Simulation summary

- Cl₆K₂RbSc (space group R3̄, rhombohedral): PET-OMat-S (machine-learned potential) elastic modulus C44 5.92 GPa, frequency of the highest optical mode at Γ in the computed cell 264.2 1/cm, K₃ScCl₆–Rb₃ScCl₆ mixing energy (R3̄ endmembers as reference) 5.026 meV/atom, VRH Poisson's ratio 0.336, polycrystalline longitudinal sound velocity 3.225 km s⁻¹, polycrystalline shear wave velocity 1.603 km s⁻¹
- ZrPt6Al (space group P4/mmm): MACE-MPA-0 (machine-learned potential) elastic modulus C44 109.0 GPa, VRH Poisson's ratio 0.335, polycrystalline longitudinal sound velocity 4.562 km s⁻¹, polycrystalline shear wave velocity 2.272 km s⁻¹, Debye temperature from elastic wave velocities 302.2 K
- HgS₃Se₃Zn₅ (space group P3m1, trigonal): PET-OMat-S (machine-learned potential) elastic modulus C44 23.61 GPa, VRH Poisson's ratio 0.300, polycrystalline longitudinal sound velocity 4.244 km s⁻¹, polycrystalline shear wave velocity 2.266 km s⁻¹, Debye temperature from elastic wave velocities 265.1 K
- Ga₃Ni₂Ru (space group P4/mmm, tetragonal): MACE-MPA-0 (machine-learned potential) elastic modulus C44 70.64 GPa, VRH Poisson's ratio 0.343, polycrystalline longitudinal sound velocity 5.152 km s⁻¹, polycrystalline shear wave velocity 2.520 km s⁻¹, Debye temperature from elastic wave velocities 358.7 K
- ordered Sn₀.₂Si₀.₃Ge₀.₅ (space group R3m, rhombohedral): PET-OMAD-S (machine-learned potential) elastic modulus C44 26.64 GPa, VRH Poisson's ratio 0.286, Vickers hardness (empirical model) 4.665 GPa, polycrystalline longitudinal sound velocity 4.661 km s⁻¹, polycrystalline shear wave velocity 2.553 km s⁻¹, Debye temperature from elastic wave velocities 293.8 K
- Sn7S5Se2 (space group R-3m): DFT (PBEsol) elastic modulus C44 51.81 GPa, VRH Poisson's ratio 0.273, polycrystalline longitudinal sound velocity 4.267 km s⁻¹, polycrystalline shear wave velocity 2.384 km s⁻¹, Debye temperature from elastic wave velocities 272.5 K
- InMgNi₂ (space group P4/mmm, tetragonal): PET-OMat-S (machine-learned potential) elastic modulus C44 75.60 GPa, VRH Poisson's ratio 0.345, polycrystalline longitudinal sound velocity 4.656 km s⁻¹, polycrystalline shear wave velocity 2.263 km s⁻¹, Debye temperature from elastic wave velocities 308.8 K
- TiCuAl2 (space group R3m): PET-OMat-S (machine-learned potential) elastic modulus C44 44.86 GPa, VRH Poisson's ratio 0.292, polycrystalline longitudinal sound velocity 6.117 km s⁻¹, polycrystalline shear wave velocity 3.314 km s⁻¹, Debye temperature from elastic wave velocities 445.6 K
- Co3Cu (space group P4/mmm): EAM (force field) elastic modulus C44 95.53 GPa, VRH Poisson's ratio 0.329, polycrystalline longitudinal sound velocity 5.215 km s⁻¹, polycrystalline shear wave velocity 2.633 km s⁻¹, Debye temperature from elastic wave velocities 391.5 K
- CoHfMoTi (space group P4mm, tetragonal): MACE-MPA-0 (machine-learned potential) elastic modulus C44 44.58 GPa, VRH Poisson's ratio 0.344, polycrystalline longitudinal sound velocity 4.807 km s⁻¹, polycrystalline shear wave velocity 2.347 km s⁻¹, Debye temperature from elastic wave velocities 312.3 K
- Sr2WMoO8 (space group I-4): PET-OMat-S (machine-learned potential) elastic modulus C44 28.26 GPa, frequency of the highest optical mode at Γ in the computed cell 865.8 1/cm, VRH Poisson's ratio 0.300, polycrystalline longitudinal sound velocity 4.375 km s⁻¹, polycrystalline shear wave velocity 2.339 km s⁻¹, Debye temperature from elastic wave velocities 313.7 K
- La₂O₂Zn (space group I4/mmm, tetragonal): SevenNet-l3i5 (machine-learned potential) elastic modulus C44 4.62 GPa, VRH Poisson's ratio 0.388, polycrystalline longitudinal sound velocity 3.155 km s⁻¹, polycrystalline shear wave velocity 1.348 km s⁻¹, Debye temperature from elastic wave velocities 159.4 K
- AsO₅Ta (space group P4/nmm, tetragonal): SevenNet-0 (machine-learned potential) elastic modulus C44 46.85 GPa, frequency of the highest optical mode at Γ in the computed cell 962.9 1/cm, VRH Poisson's ratio 0.296, polycrystalline longitudinal sound velocity 5.695 km s⁻¹, polycrystalline shear wave velocity 3.066 km s⁻¹, Debye temperature from elastic wave velocities 430.1 K
- Hg₃S₇Zn₄ (space group I4̄m2, tetragonal): Stillinger-Weber (force field) elastic modulus C44 20.21 GPa, VRH Poisson's ratio 0.370, polycrystalline longitudinal sound velocity 4.261 km s⁻¹, polycrystalline shear wave velocity 1.933 km s⁻¹, Debye temperature from elastic wave velocities 231.8 K
- GeMn₃Nb₂ (space group R3̄m, rhombohedral): MACE-MPA-0 (machine-learned potential) elastic modulus C44 55.44 GPa, VRH Poisson's ratio 0.331, polycrystalline longitudinal sound velocity 5.479 km s⁻¹, polycrystalline shear wave velocity 2.752 km s⁻¹, Debye temperature from elastic wave velocities 384.0 K
- Pt₃S₈Zr (space group P3̄m1, trigonal): PET-OMat-S+D3(BJ) (machine-learned potential) elastic modulus C44 17.85 GPa, VRH Poisson's ratio 0.272
- Hf₂S₄Se₂Ti (space group P3m1, trigonal): SevenNet-l3i5+D3(BJ) (machine-learned potential) elastic modulus C44 16.09 GPa, VRH Poisson's ratio 0.239
- MoRuTi₂ (space group Fm3̄m, cubic): WC elastic modulus C44 58.45 GPa, VRH Poisson's ratio 0.341, polycrystalline longitudinal sound velocity 6.123 km s⁻¹, polycrystalline shear wave velocity 3.006 km s⁻¹, Debye temperature from elastic wave velocities 409.2 K
- Ba₃Bi₂O₈ (space group R3̄m, rhombohedral): MACE-MPA-0 (machine-learned potential) elastic modulus C44 6.40 GPa, VRH Poisson's ratio 0.382
- CaMgTe₂ (space group R3̄m, rhombohedral): MACE-MPA-0 (machine-learned potential) elastic modulus C44 25.66 GPa, VRH Poisson's ratio 0.250, polycrystalline longitudinal sound velocity 4.062 km s⁻¹, polycrystalline shear wave velocity 2.346 km s⁻¹, Debye temperature from elastic wave velocities 251.1 K
- H₂KNaPd (space group I4mm, tetragonal): PET-OMAD-S (machine-learned potential) elastic modulus C44 17.07 GPa, VRH Poisson's ratio 0.179, polycrystalline longitudinal sound velocity 3.525 km s⁻¹, polycrystalline shear wave velocity 2.204 km s⁻¹, Debye temperature from elastic wave velocities 276.2 K
- AgCuHgSnTe₄ (space group I4̄, tetragonal): DFT (PBEsol) elastic modulus C44 23.06 GPa, VRH Poisson's ratio 0.350, polycrystalline longitudinal sound velocity 3.225 km s⁻¹, polycrystalline shear wave velocity 1.550 km s⁻¹, Debye temperature from elastic wave velocities 165.0 K
- MgTa₃ (space group P4/mmm, tetragonal): PET-OMAD-S (machine-learned potential) elastic modulus C44 78.50 GPa, VRH Poisson's ratio 0.299, polycrystalline longitudinal sound velocity 3.790 km s⁻¹, polycrystalline shear wave velocity 2.030 km s⁻¹, Debye temperature from elastic wave velocities 256.5 K
- Ge₂LaPdZn (space group I4̄m2, tetragonal): PET-MAD-S 1.6 (machine-learned potential) elastic modulus C44 36.46 GPa, VRH Poisson's ratio 0.307, polycrystalline longitudinal sound velocity 4.170 km s⁻¹, polycrystalline shear wave velocity 2.201 km s⁻¹, Debye temperature from elastic wave velocities 273.8 K